SrBaTi₂O₆ (space group P4/mmm), fixed SrBaHf₂O₆ cell by DFT-PBEsol (remark: doubtful) → hole effective mass m$_h$* harmonically averaged over directions 1.278 mₑ
PbSrSn2O6 (space group P4/mmm) by DFT-PBE (remark: doubtful) → hole effective mass m$_h$* harmonically averaged over directions 1.393 mₑ
C2 Si1 Zr1 (space group R3m, No. 160), +1.6% strain along [0001], no Poisson relaxation by rSCAN → hole effective mass m$_h$* harmonically averaged over directions 0.778 mₑ
calcium hydride chloride, two-dimensional (2D) nanosheet by DFT-PBE → hole effective mass m$_h$* harmonically averaged over directions 5.036 mₑ
C2 Hf1 Si1 (space group P6$_3$mc, No. 186) by RPBE → hole effective mass m$_h$* harmonically averaged over directions 1.309 mₑ
S1 Se1 Sn1, two-dimensional (2D) nanosheet, uniaxial strain of +2.25% in the sheet plane, transverse to the shortest primitive vector by MS2 → hole effective mass m$_h$* harmonically averaged over directions 0.399 mₑ
Sn3GeS8 (space group P2/m), on the lattice of Sn3GeSe8 by rev-vdW-DF2 → hole effective mass m$_h$* harmonically averaged over directions 0.394 mₑ
Ge1 Si9 (space group R3m, No. 160), biaxially strained by -1.5% in the (0001) plane by DFT-PBEsol (remark: doubtful: the gap is so narrow that the bands may be inverted) → hole effective mass m$_h$* harmonically averaged over directions 0.213 mₑ